Computed values

With r²SCAN ΔSCF on r²SCAN+rVV10 geometries, we obtain for a Cl atom (bonded to B, and to 2 Hf of the surface; one of 2 alike) of intact adsorbed BCl3 on bare monoclinic HfO2(001) (coverage 0.95 per nm²) (remark: its lab check passed, but had no case like this; the surface is metastable, as it has a lower form; at best metastable, as a reacted form is lower; a bond of the surface opens) a binding energy Eb of the chlorine 2p3/2 level with respect to the vacuum level of the surface without adsorbates (calibrated to one measured line) of 205.21 eV.